Computed values

compound & system & theory & remark & shortest bond length Ni-Si [Å] & longest bond length Ni-Si [Å] & bond length Ni-N (to the adsorbate) [Å] \\
\hline
bare NiSi(010), in the setting Pnma, whose b is the shortest axis & surface Ni atom (bonded to 4 Si, and to N of the adsorbate; level with the adsorbate-free surface's top heavy atom) beside adsorbed atomic N, coverage 0.89 per nm² & r2SCAN+rVV10 & the thin slab distorts; the surface is metastable, as it has a lower form & 2.23 & 2.43 & 1.98 \\